NV⁻ in 3C-SiC with back Sn+Sn+Sn at (+2, +2, −2)% strain; our DFT code (PBE, 216 sites); zero-field splitting parameter D 807.5 MHz; a_iso(¹³C) at C1 62.5 MHz; anisotropic hyperfine constant b of ¹³C at C1 20.7 MHz
VV⁰ in 3C-SiC with back Sn at (−2, +1, −0.5)% strain; VASP (PBE); zero-field splitting parameter D 1572 MHz; E 29.9 MHz
NV⁻ in diamond with cap Ge and back Si at (−1.4, +0.4, +1)% strain; our DFT code (PBE, 216 sites); zero-field splitting parameter D 1845 MHz